unmodified ZrO2(-111) in the monoclinic phase, ordered monolayer of the thiol C6HF5S (R-SH → RS* + H*, R = pentafluorophenyl, H* on a surface anion), molecules packed at 3.38 per nm², 3 to a cell by BEEF-vdW on rev-vdW-DF2 geometries (remark: not checked against measurements) -> average reaction energy per adsorbate (uncoated surface and gas as reference, negative = favourable) -1.07 eV
pristine (111) facet of Al, ordered monolayer of the phosphonic acid C4H11O3P (R-PO(OH)2 → RPO3H* + ½ H2, R = butyl), molecules packed at 4.84 per nm², 1 to a cell by rev-vdW-DF2 (remark: not checked against measurements; a thicker slab binds a little more weakly) -> average reaction energy per adsorbate (uncoated surface and gas as reference, negative = favourable) -2.68 eV, monolayer formation energy per unit area from the uncoated surface and the gas (negative if favourable) -13.0 eV/nm²
bare wurtzite ZnO(10-10), ordered monolayer of the carboxylic acid C13H26O2 (R-COOH → RCOO* + H*, R = dodecyl, H* on a surface anion), 2.98 molecules per nm², 1 per cell by optB88-vdW on rev-vdW-DF2 geometries (remark: not checked against measurements) -> average reaction energy per adsorbate (uncoated surface and gas as reference, negative = favourable) -3.72 eV
pristine (100) facet of Cu, ordered monolayer of C6H6O (R-OH → RO* + ½ H2, R = phenyl), molecules packed at 4.51 per nm², 2 to a cell by BEEF-vdW on rev-vdW-DF2 geometries (remark: not checked against measurements) -> average reaction energy per adsorbate (uncoated surface and gas as reference, negative = favourable) -0.37 eV, bare-surface work function Φ0 4.73 eV
Ge(111), with one H on each top Ge atom, ordered monolayer of the alkyne C20H38 (Ge-H* + R-C≡CH → Ge-CH=CHR*, R = octadecyl), 4.81 molecules per nm², 2 per cell by optB88-vdW on rev-vdW-DF2 geometries (remark: not checked against measurements) -> average reaction energy per adsorbate (uncoated surface and gas as reference, negative = favourable) -4.12 eV
pristine (111) facet of Au, ordered monolayer of the amine C10H6F17N (R-NH2 → RNH2*, R = 1H,1H,2H,2H-perfluorodecyl), molecules packed at 2.29 per nm², 1 to a cell by optB88-vdW on rev-vdW-DF2 geometries (remark: not checked against measurements; without the herringbone reconstruction) -> average reaction energy per adsorbate (uncoated surface and gas as reference, negative = favourable) -1.82 eV
clean NiAl(110) surface, ordered monolayer of the phosphonic acid C6H2F5O3P (R-PO(OH)2 → RPO3H* + ½ H2, R = pentafluorophenyl), molecules packed at 3.46 per nm², 2 to a cell by rev-vdW-DF2 (remark: not checked against measurements) -> average reaction energy per adsorbate (uncoated surface and gas as reference, negative = favourable) -2.49 eV, monolayer formation energy per unit area from the uncoated surface and the gas (negative if favourable) -8.6 eV/nm², bare-surface work function Φ0 4.91 eV
bare (0001) surface of θ-TaN ending in an Ta layer, ordered monolayer of the phosphonic acid C12H27O3P (R-PO(OH)2 → RPO3H* + ½ H2, R = dodecyl), molecules packed at 4.48 per nm², 1 to a cell by optB88-vdW on rev-vdW-DF2 geometries (remark: not checked against measurements; the uncoated surface has a lower, rebuilt form) -> average reaction energy per adsorbate (uncoated surface and gas as reference, negative = favourable) -4.60 eV
clean MgO(100) surface, ordered monolayer of the thiol C8H18S (R-SH → RS* + H*, R = octyl, H* on a surface anion), molecules packed at 3.25 per nm², 2 to a cell by BEEF-vdW on rev-vdW-DF2 geometries (remark: not checked against measurements; protons moved, so the layer isn't quite the equation's product) -> average reaction energy per adsorbate (uncoated surface and gas as reference, negative = favourable) -0.82 eV
pristine (111) facet of Rh, ordered monolayer of the phosphonic acid C4H11O3P (R-PO(OH)2 → RPO3H* + ½ H2, R = butyl), molecules packed at 4.6 per nm², 2 to a cell by BEEF-vdW on rev-vdW-DF2 geometries (remark: not checked against measurements) -> average reaction energy per adsorbate (uncoated surface and gas as reference, negative = favourable) -1.20 eV, bare-surface work function Φ0 5.36 eV
pristine (111) facet of Ni, ordered monolayer of the alcohol C10H5F17O (R-OH → RO* + ½ H2, R = 1H,1H,2H,2H-perfluorodecyl), molecules packed at 3.21 per nm², 1 to a cell by BEEF-vdW on rev-vdW-DF2 geometries (remark: not checked against measurements) -> average reaction energy per adsorbate (uncoated surface and gas as reference, negative = favourable) -0.97 eV, bare-surface work function Φ0 5.28 eV
bare Ir(111), ordered monolayer of the thiol C11H25NS (R-SH → RS* + ½ H2, R = 11-aminoundecyl), 5.24 molecules per nm², 1 per cell by BEEF-vdW on rev-vdW-DF2 geometries (remark: not checked against measurements; a thicker slab probably binds a little more strongly) -> average reaction energy per adsorbate (uncoated surface and gas as reference, negative = favourable) -2.12 eV
pristine (111) facet of Pt, ordered monolayer of the alkyne C12H5F17 (R-C≡CH → RCC* + ½ H2, R = 1H,1H,2H,2H-perfluorodecyl), molecules packed at 2.5 per nm², 1 to a cell by r2SCAN+rVV10 on rev-vdW-DF2 geometries (remark: not checked against measurements) -> average reaction energy per adsorbate (uncoated surface and gas as reference, negative = favourable) -2.59 eV, bare-surface work function Φ0 5.84 eV
bare Ta(110), ordered monolayer of the carboxylic acid C7H6O2 (R-COOH → RCOO* + ½ H2, R = phenyl), 4.35 molecules per nm², 2 per cell by BEEF-vdW on rev-vdW-DF2 geometries (remark: not checked against measurements; a carboxylate has bent over, and binds through its carbon too) -> average reaction energy per adsorbate (uncoated surface and gas as reference, negative = favourable) -2.97 eV
bare RuO2(110), ordered monolayer of the carboxylic acid C13H26O2 (R-COOH → RCOO* + H*, R = dodecyl, H* on a surface anion), 5.1 molecules per nm², 2 per cell by optB88-vdW on rev-vdW-DF2 geometries (remark: not checked against measurements; r2SCAN+rVV10's magnetism here may be an artefact; not every molecule is bonded to the surface; protons moved, so the layer isn't quite the equation's product; without spin, though the layer may be magnetic) -> average reaction energy per adsorbate (uncoated surface and gas as reference, negative = favourable) -3.26 eV
clean anatase TiO2(101) surface, ordered monolayer of the phosphonic acid C7H9O3P (R-PO(OH)2 → RPO3H* + H*, R = benzyl, H* on a surface anion), molecules packed at 3.45 per nm², 2 to a cell by rev-vdW-DF2 (remark: not checked against measurements) -> average reaction energy per adsorbate (uncoated surface and gas as reference, negative = favourable) -2.47 eV, monolayer formation energy per unit area from the uncoated surface and the gas (negative if favourable) -8.5 eV/nm²
bare W(110), ordered monolayer of C6H6O (R-OH → RO* + ½ H2, R = phenyl), 3.54 molecules per nm², 1 per cell by rev-vdW-DF2 (remark: not checked against measurements) -> average reaction energy per adsorbate (uncoated surface and gas as reference, negative = favourable) -1.85 eV, monolayer formation energy per unit area from the uncoated surface and the gas (negative if favourable) -6.5 eV/nm², bare-surface work function Φ0 5.06 eV
pristine (0001) facet of Ti, ordered monolayer of the thiol C18H38S (R-SH → RS* + ½ H2, R = octadecyl), molecules packed at 3.85 per nm², 2 to a cell by optB88-vdW on rev-vdW-DF2 geometries (remark: not checked against measurements; r2SCAN+rVV10's magnetism here may be an artefact; without spin, though the layer may be magnetic) -> average reaction energy per adsorbate (uncoated surface and gas as reference, negative = favourable) -4.93 eV
clean RuAl(110) surface, ordered monolayer of C6H6O (R-OH → RO* + ½ H2, R = phenyl), molecules packed at 3.19 per nm², 2 to a cell by BEEF-vdW on rev-vdW-DF2 geometries (remark: not checked against measurements; r2SCAN+rVV10's magnetism here may be an artefact; a ring has leant over, and binds through its carbons) -> average reaction energy per adsorbate (uncoated surface and gas as reference, negative = favourable) -0.87 eV
pristine (0001) facet of Co, ordered monolayer of the carboxylic acid C12H25NO2 (R-COOH → RCOO* + ½ H2, R = 11-aminoundecyl), molecules packed at 4.76 per nm², 1 to a cell by BEEF-vdW on rev-vdW-DF2 geometries (remark: not checked against measurements) -> average reaction energy per adsorbate (uncoated surface and gas as reference, negative = favourable) -1.55 eV, bare-surface work function Φ0 5.14 eV
clean rutile SnO2(110), ordered monolayer of the alcohol C8H18O (R-OH → RO* + H*, R = octyl, H* on a surface anion), molecules packed at 2.33 per nm², 1 to a cell by rev-vdW-DF2 (remark: not checked against measurements; sensitive to the slab's thickness) -> average reaction energy per adsorbate (uncoated surface and gas as reference, negative = favourable) -2.39 eV, monolayer formation energy per unit area from the uncoated surface and the gas (negative if favourable) -5.6 eV/nm²
bare α-Al2O3(1-102), ordered monolayer of the amine C6H7N (R-NH2 → RNH2*, R = phenyl), 4.11 molecules per nm², 2 per cell by r2SCAN+rVV10 on rev-vdW-DF2 geometries (remark: not checked against measurements) -> average reaction energy per adsorbate (uncoated surface and gas as reference, negative = favourable) -1.98 eV
clean TiN(100) surface, ordered monolayer of the carboxylic acid C7H5F9O2 (R-COOH → RCOO* + ½ H2, R = 1H,1H,2H,2H-perfluorohexyl), molecules packed at 2.8 per nm², 1 to a cell by r2SCAN+rVV10 on rev-vdW-DF2 geometries (remark: not checked against measurements) -> average reaction energy per adsorbate (uncoated surface and gas as reference, negative = favourable) -2.90 eV, bare-surface work function Φ0 2.80 eV
pristine (111) facet of Ag, ordered monolayer of the sulfonic acid C18H38O3S (R-SO3H → RSO3* + ½ H2, R = octadecyl), molecules packed at 4.63 per nm², 1 to a cell by BEEF-vdW on rev-vdW-DF2 geometries (remark: not checked against measurements) -> average reaction energy per adsorbate (uncoated surface and gas as reference, negative = favourable) -1.60 eV, bare-surface work function Φ0 4.64 eV